DFT results

Calculations on one NH3 molecule in amorphous SiO2 of low density (at one cell's bottleneck, in a ring of 9 Si and 9 O atoms, centred 2.8 Å from the nearest atom of the undisturbed glass, closest contact H to O 2.33 Å) with rev-vdW-DF2 on r2SCAN+rVV10 geometries (remark: not checked against measurements; the glass is a bond-switching model; one of the path's saddles is unconfirmed, so the barrier may be too low; a lower path may be missing; the top is approximate, as no saddle converged) yield an overall permeation barrier along the optimal minimum-energy path (MEP) through the glass, referenced to the isolated gas species of -0.18 eV and a migration energy E_m (deepest site to the peak of the lowest-barrier path across the glass) of 0.55 eV. With r2SCAN on r2SCAN+rVV10 geometries, we obtain for one Xe atom in Si44N62H26 model of a-SiN:H with 20% hydrogen content (remark: not checked against measurements; the glass is a bond-switching model) a gas permeation barrier, taken as the maximum insertion energy along the easiest path through the glass with respect to the free gas (median of 5 supercells) of 6.42 eV. Calculations on one CH4 molecule in p-OSG (SiCOH) with 2 CH3 per 3 Si (cell composition Si27C18O45H54) (in the limiting constriction of one cell, whose centre lies 3.16 Å from the nearest atom of the undistorted network, shortest contact 2.90 Å for H···H) with PBE0-D3(BJ) on r2SCAN+rVV10 geometries (remark: not checked against measurements; the glass is a bond-switching model) yield an overall permeation barrier along the optimal minimum-energy path (MEP) through the glass, referenced to the isolated gas species of -0.16 eV and a migration energy E_m (deepest site to the peak of the lowest-barrier path across the glass) of 0.06 eV. With PBE0-D3(BJ) on r2SCAN+rVV10 geometries, we obtain for one Ne atom in threefold-coordinated (sp²) amorphous BN (remark: not checked against measurements; the glass is a bond-switching model) a gas permeation barrier, taken as the maximum insertion energy along the easiest path through the glass with respect to the free gas (median of 5 supercells) of 1.72 eV. With r2SCAN on r2SCAN+rVV10 geometries, we obtain for one H2O molecule in amorphous Si-O-C network in which 9% of the atoms are C and none are H (model stoichiometry Si42C10O64) (remark: not checked against measurements; the glass is a bond-switching model; for the intact gas, which may also react with the glass; in some cells the gas only turns or shifts at the saddle, or the top is approximate, as no saddle converged) a gas permeation barrier, taken as the maximum insertion energy along the easiest path through the glass with respect to the free gas (median of 5 supercells) of 0.18 eV and an activation energy for diffusion, from the most stable site to the top of the easiest path through the glass (median of 5 cells) of 0.85 eV. Calculations on one Kr atom in amorphous phase of Si4O5N2 (at the migration bottleneck of one glass model, inside a ring with 8 Si, 4 N and 4 O members, centred 1.77 Å from the nearest atom before gas insertion, tightest contact 2.53 Å from guest Kr to host O) with r2SCAN+rVV10 (remark: not checked against measurements; a learned potential made the glass) yield an overall permeation barrier along the optimal minimum-energy path (MEP) through the glass, referenced to the isolated gas species of 3.81 eV, a migration energy E_m (deepest site to the peak of the lowest-barrier path across the glass) of 3.66 eV and a change in the permeation barrier due to zero-point motion of 0.02 eV. Calculations on one H2O molecule in hydrogenated amorphous silicon carbonitride (a-SiCN:H, 39 at.% H, Si36N22C28H54 cell) (in the limiting constriction of one cell, whose centre lies 2.03 Å from the nearest atom of the undistorted network, shortest contact 1.46 Å for H···H) with rev-vdW-DF2 on r2SCAN+rVV10 geometries (remark: not checked against measurements; the glass is a bond-switching model; for the intact gas, which may also react with the glass) yield an overall permeation barrier along the optimal minimum-energy path (MEP) through the glass, referenced to the isolated gas species of -0.09 eV and a migration energy E_m (deepest site to the peak of the lowest-barrier path across the glass) of 0.42 eV. Calculations on one He atom in organosilicate glass (SiCOH) with one methyl group to each Si (modelled as Si22C22O33H66) (at one cell's bottleneck, centred 1.73 Å from the nearest atom of the undisturbed glass, closest contact He to H 2.23 Å) with PBE0-D3(BJ) on r2SCAN+rVV10 geometries (remark: not checked against measurements; the glass is a bond-switching model) yield an overall permeation barrier along the optimal minimum-energy path (MEP) through the glass, referenced to the isolated gas species of 0.04 eV and a migration energy E_m (deepest site to the peak of the lowest-barrier path across the glass) of 0.08 eV. With r2SCAN on r2SCAN+rVV10 geometries, we obtain for one CH4 molecule in hydrogenated amorphous carbon (a-C:H, 36 at.% H, C96H54 cell) (in the limiting constriction of one cell, whose centre lies 1.65 Å from the nearest atom of the undistorted network, shortest contact 1.74 Å for H···H) (remark: not checked against measurements; the glass is a bond-switching model) an overall permeation barrier along the optimal minimum-energy path (MEP) through the glass, referenced to the isolated gas species of 2.44 eV and a migration energy E_m (deepest site to the peak of the lowest-barrier path across the glass) of 2.57 eV. Calculations on one Ar atom in amorphous organosilicate dielectric (SiCOH) with a CH2 bridge fraction of 0.25 (model composition Si32C16O48H32) (at the limiting constriction of one cell, ringed by 10 Si, 3 C and 7 O atoms, centre 1.68 Å from the nearest atom of the unperturbed matrix, nearest contact Ar–H at 2.31 Å) with r2SCAN+rVV10 (remark: not checked against measurements; the glass is a bond-switching model) yield an overall permeation barrier along the optimal minimum-energy path (MEP) through the glass, referenced to the isolated gas species of 1.09 eV, a migration energy E_m (deepest site to the peak of the lowest-barrier path across the glass) of 1.36 eV and a change in the permeation barrier due to zero-point motion of 0.02 eV.